First-principles data

With GGA-PBEsol, we obtain for orthorhombic TiGe2O6 in No. 21 a calculated density of 3.015 g/cm3, a lattice parameter a of 5.412 angstrom, a unit-cell parameter b of 9.735 angstrom, a lattice parameter c of 6.045 angstrom and an average distance d_avg from Ti to the 4 nearest atoms of 1.798 angstrom.
With HSE06, we obtain for SrTaNO2 in I4cm a calculated density of 7.942 g/cm3, a mean nearest-neighbour distance of 2.065 angstrom, a lattice parameter a of 5.581 angstrom, a lattice parameter c of 8.447 angstrom and an average distance d_avg from Ta to the 5 nearest atoms of 1.987 angstrom.
Calculations on orthorhombic HfZr5FeAs2 in No. 38 with r²SCAN yield a calculated density of 8.058 g/cm3, a mean nearest-neighbour distance of 2.729 angstrom, a lattice parameter a of 3.567 angstrom, a unit-cell parameter b of 13.04 angstrom, a lattice parameter c of 7.445 angstrom and an average distance d_avg from Zr to the 2 nearest atoms of 2.689 angstrom.
Calculations on orthorhombic Hf2TiMo9 in No. 71 with r²SCAN yield a calculated density of 10.72 g/cm3, a mean nearest-neighbour distance of 2.709 angstrom, a lattice parameter a of 4.500 angstrom, a unit-cell parameter b of 9.082 angstrom, a lattice parameter c of 9.617 angstrom and an average distance d_avg from Ti to the 14 nearest atoms of 2.939 angstrom.
With GGA-PBEsol, we obtain for UNi5 in F-43m a calculated density of 11.92 g/cm3, a mean nearest-neighbour distance of 2.482 angstrom, a lattice parameter a of 6.666 angstrom and an average distance d_avg from Ni to the 6 nearest atoms of 2.438 angstrom. Experiment gives UNi5 (F-43m) a density of 11.3 g/cm³ and a = 6.78 Å (UNi5 type (AuBe5 type), cubic, X-ray diffraction).
Calculations on tetragonal Mn2RhAuSb2 in No. 115 with GGA-PBEsol yield a calculated density of 9.267 g/cm3, a mean nearest-neighbour distance of 2.631 angstrom, an average distance d_avg from Rh to the 8 nearest atoms of 2.619 angstrom and an average distance d_avg from Au to the 8 nearest atoms of 2.723 angstrom.
Calculations on monoclinic Ag3InGa2Se6 in No. 12 with GGA-PBEsol yield a calculated density of 7.159 g/cm3, a mean nearest-neighbour distance of 2.668 angstrom, a lattice parameter a of 6.644 angstrom, a unit-cell parameter b of 11.49 angstrom, a lattice parameter c of 6.770 angstrom and a conventional unit-cell parameter β of 109.2 °.
With r²SCAN, we obtain for tetragonal La4Y4BiSb3 in No. 107 a calculated density of 6.471 g/cm3, a mean nearest-neighbour distance of 3.311 angstrom, a lattice parameter a of 6.551 angstrom, a lattice parameter c of 17.76 angstrom, an average distance d_avg from Bi to the 9 nearest atoms of 3.356 angstrom and an average distance d_avg from Sb to the 9 nearest atoms of 3.337 angstrom.
With GGA-PBEsol, we obtain for triclinic Co3NiPt4 in No. 1 a calculated density of 16.30 g/cm3, a mean nearest-neighbour distance of 2.546 angstrom, a lattice parameter a of 4.597 angstrom, a unit-cell parameter b of 5.233 angstrom, a lattice parameter c of 5.237 angstrom and an average distance d_avg from Ni to the 12 nearest atoms of 2.628 angstrom.
With HSE06, we obtain for monoclinic Zn3Cd2HgTe6 in No. 8 a calculated density of 5.986 g/cm3, a mean nearest-neighbour distance of 2.721 angstrom, a lattice parameter a of 16.63 angstrom, a unit-cell parameter b of 4.474 angstrom, a lattice parameter c of 10.74 angstrom and a conventional unit-cell parameter β of 105.6 °.
With r²SCAN, we obtain for monoclinic Co3Rh2PtNi2 in No. 8 a calculated density of 11.71 g/cm3, a mean nearest-neighbour distance of 2.507 angstrom, a lattice parameter a of 16.90 angstrom, a unit-cell parameter b of 2.653 angstrom, a lattice parameter c of 4.397 angstrom and a conventional unit-cell parameter β of 91.98 °.
With HSE06, we obtain for Ba3Ca3AsP5 in R3 a calculated density of 3.589 g/cm3, a mean nearest-neighbour distance of 2.717 angstrom, a lattice parameter a of 8.097 angstrom, a lattice parameter c of 18.63 angstrom, an average distance from As to the nearest atom of 2.406 angstrom and an average distance from P to the nearest atom of 2.316 angstrom.
With HSE06, we obtain for monoclinic BeZn2TeSe2 in No. 8 a calculated density of 5.140 g/cm3, a mean nearest-neighbour distance of 2.399 angstrom, a lattice parameter a of 20.89 angstrom, a unit-cell parameter b of 4.015 angstrom, a lattice parameter c of 6.946 angstrom and a conventional unit-cell parameter β of 109.4 °.
With r²SCAN, we obtain for monoclinic Fe4Co4Si3Ge in No. 6 a calculated density of 7.542 g/cm3, a mean nearest-neighbour distance of 2.352 angstrom, a lattice parameter a of 4.908 angstrom, a unit-cell parameter b of 3.854 angstrom, a lattice parameter c of 7.170 angstrom and a conventional unit-cell parameter β of 90.70 °.
Calculations on monoclinic Hf4AlGaN2 in No. 10 with r²SCAN yield a calculated density of 11.27 g/cm3, a mean nearest-neighbour distance of 2.399 angstrom, an average distance d_avg from Ga to the 12 nearest atoms of 3.044 angstrom and an average distance d_avg from Al to the 12 nearest atoms of 3.047 angstrom.
Calculations on tetragonal Y5GaSe4 in No. 87 with GGA-PBEsol yield a calculated density of 5.872 g/cm3, a mean nearest-neighbour distance of 2.837 angstrom, a lattice parameter a of 9.065 angstrom, a lattice parameter c of 5.713 angstrom and an average distance d_avg from Y to the 6 nearest atoms of 2.864 angstrom.
Calculations on orthorhombic Mg2Mn2TeSe3 in No. 42 with GGA-PBEsol (remark: not the ground state) yield a calculated density of 4.056 g/cm3, a mean nearest-neighbour distance of 2.552 angstrom, a lattice parameter a of 8.485 angstrom, a unit-cell parameter b of 8.518 angstrom, a lattice parameter c of 11.85 angstrom and an average distance d_avg from Te to the 4 nearest atoms of 2.726 angstrom.
With r²SCAN, we obtain for monoclinic La5NO2Se2S2 in No. 12 a calculated density of 5.806 g/cm3, a mean nearest-neighbour distance of 2.595 angstrom, a lattice parameter a of 16.14 angstrom, a unit-cell parameter b of 4.128 angstrom, a lattice parameter c of 16.84 angstrom and a conventional unit-cell parameter β of 101.1 °.
With r²SCAN, we obtain for rhombohedral Pb8Bi4I3Br in No. 166 a calculated density of 8.271 g/cm3, a mean nearest-neighbour distance of 3.265 angstrom, a lattice parameter a of 9.406 angstrom, a lattice parameter c of 23.22 angstrom, an average distance d_avg from I to the 6 nearest atoms of 3.489 angstrom and an average distance d_avg from Br to the 6 nearest atoms of 3.453 angstrom.
With r²SCAN, we obtain for monoclinic Cu2Ni5 in No. 12 a calculated density of 9.263 g/cm3, a mean nearest-neighbour distance of 2.448 angstrom, a lattice parameter a of 7.833 angstrom, a unit-cell parameter b of 3.520 angstrom, a lattice parameter c of 5.525 angstrom and a conventional unit-cell parameter β of 98.12 °.
Calculations on monoclinic La3YSn4 in No. 8 with r²SCAN yield a calculated density of 6.534 g/cm3, a mean nearest-neighbour distance of 3.148 angstrom, a lattice parameter a of 9.513 angstrom, a unit-cell parameter b of 8.824 angstrom, a lattice parameter c of 6.397 angstrom and a conventional unit-cell parameter β of 111.9 °.
Calculations on triclinic Li6TaNbO8 in No. 2 with GGA-PBEsol yield a calculated density of 4.979 g/cm3, a mean nearest-neighbour distance of 1.986 angstrom, a lattice parameter a of 5.123 angstrom, a unit-cell parameter b of 5.933 angstrom, a lattice parameter c of 5.933 angstrom and an average distance d_avg from Ta to the 6 nearest atoms of 1.996 angstrom.
Calculations on Cu4Zn2Ge2S4Te3Se in P1 with HSE06 yield a calculated density of 5.226 g/cm3, a mean nearest-neighbour distance of 2.361 angstrom, a lattice parameter a of 6.863 angstrom, a unit-cell parameter b of 6.923 angstrom, a lattice parameter c of 7.969 angstrom and an average distance d_avg from Te to the 4 nearest atoms of 2.598 angstrom.
Calculations on Si2GeO6 in Ima2 with r²SCAN yield a calculated density of 3.091 g/cm3, a mean nearest-neighbour distance of 1.626 angstrom, a lattice parameter a of 9.105 angstrom, a unit-cell parameter b of 4.863 angstrom, a lattice parameter c of 10.91 angstrom and an average distance d_avg from Si to the 4 nearest atoms of 1.614 angstrom.
With r²SCAN, we obtain for RbK2MoSe4 in I-42m a calculated density of 3.615 g/cm3, a mean nearest-neighbour distance of 2.724 angstrom, an average distance d_avg from K to the 4 nearest atoms of 3.257 angstrom and an average distance d_avg from Rb to the 4 nearest atoms of 3.392 angstrom.
Calculations on tetragonal Cr2Fe4AlGa in No. 115 with r²SCAN yield a calculated density of 6.975 g/cm3, a mean nearest-neighbour distance of 2.539 angstrom, an average distance d_avg from Al to the 8 nearest atoms of 2.541 angstrom and an average distance d_avg from Ga to the 8 nearest atoms of 2.540 angstrom.
Calculations on monoclinic Ca3EuGe2As4 in No. 8 with GGA-PBEsol yield a calculated density of 4.994 g/cm3, a mean nearest-neighbour distance of 2.687 angstrom, a lattice parameter a of 19.09 angstrom, a unit-cell parameter b of 3.972 angstrom, a lattice parameter c of 6.290 angstrom and a conventional unit-cell parameter β of 90.34 °.
With GGA-PBEsol, we obtain for orthorhombic LaGd2Al3F18 in No. 71 a calculated density of 3.636 g/cm3, a mean nearest-neighbour distance of 1.864 angstrom, a lattice parameter a of 5.729 angstrom, a unit-cell parameter b of 8.112 angstrom, a lattice parameter c of 17.22 angstrom and an average distance d_avg from La to the 6 nearest atoms of 2.296 angstrom.
Calculations on hexagonal Sr3Ca3SnSi2 in No. 190 with r²SCAN yield a calculated density of 3.216 g/cm3, a mean nearest-neighbour distance of 3.212 angstrom, a lattice parameter a of 8.230 angstrom, a lattice parameter c of 9.824 angstrom, an average distance d_avg from Sn to the 9 nearest atoms of 3.399 angstrom and an average distance d_avg from Si to the 9 nearest atoms of 3.312 angstrom.
With r²SCAN, we obtain for cubic VSb3Rh12 in No. 229 a calculated density of 11.62 g/cm3, a mean nearest-neighbour distance of 2.704 angstrom, a lattice parameter a of 7.784 angstrom, an average distance d_avg from V to the 12 nearest atoms of 2.693 angstrom and an average distance d_avg from Sb to the 12 nearest atoms of 2.772 angstrom.
Calculations on tetragonal AgGa2AsTe2 in No. 119 with r²SCAN yield a calculated density of 5.734 g/cm3, a mean nearest-neighbour distance of 2.588 angstrom and an average distance d_avg from Ag to the 4 nearest atoms of 2.762 angstrom.
With r²SCAN, we obtain for rhombohedral Zn4Cu3Ag in No. 166 a calculated density of 8.721 g/cm3, a mean nearest-neighbour distance of 2.660 angstrom, a lattice parameter a of 5.326 angstrom, a lattice parameter c of 13.02 angstrom, an average distance d_avg from Ag to the 12 nearest atoms of 2.661 angstrom and an average distance d_avg from Cu to the 12 nearest atoms of 2.661 angstrom.